DFT results

When triclinic Al17Na15Se32 in P1 is calculated with HSE06 hybrid DFT, the theoretical energy gap including spin-orbit interaction is 2.28 eV.
We ran HSE06 hybrid DFT on tetragonal Cu4La4O4S3Se in P4mm and found that its theoretical energy gap including spin-orbit interaction is 2.82 eV.
When triclinic B7Ga24N32Nb in P1 is calculated with HSE06 hybrid DFT, the theoretical energy gap including spin-orbit interaction is 1.33 eV and the energy relative to the most stable decomposition products is 237 meV per atom.
We ran HSE06 hybrid DFT on triclinic BeIn2Li2Mg5Te10 in P1 and found that its theoretical energy gap including spin-orbit interaction is 2.38 eV.
We ran HSE06 hybrid DFT on hexagonal Al6Cu7InO14 in P6_3/m and found that its theoretical energy gap including spin-orbit interaction is 3.16 eV.
When TlBa6Lu2Ta3O18 in P-3 is calculated with HSE06 hybrid DFT, the theoretical energy gap including spin-orbit interaction is 4.80 eV.
When triclinic CuS14TlZn12 in P1 is calculated with r²SCANh, the theoretical energy gap including spin-orbit interaction is 1.77 eV, the calculated density is 4.47 g/cm^3 and the energy relative to the most stable decomposition products is 12 meV per atom.
We ran HSEsol on Cs24Th11TiSe36 in Cm and found that its theoretical energy gap including spin-orbit interaction is 2.35 eV, its calculated density is 5.46 g/cm^3 and its energy relative to the most stable decomposition products is 20 meV per atom.
When Na9TlCl10 in Cmmm is calculated with HSE06 hybrid DFT, the theoretical energy gap including spin-orbit interaction is 2.78 eV.
We ran HSEsol on monoclinic CdCu4Ge2O8Zn in P2/c and found that its theoretical energy gap including spin-orbit interaction is 1.92 eV, its calculated density is 6.41 g/cm^3 and its energy relative to the most stable decomposition products is 22 meV per atom.
We ran HSE06 hybrid DFT on AuSc23Se24S24 in P1 and found that its theoretical energy gap including spin-orbit interaction is 1.16 eV.
When tetragonal Ge2Hf5O20Si3 in I-4 is calculated with HSE06 hybrid DFT, the theoretical energy gap including spin-orbit interaction is 6.45 eV.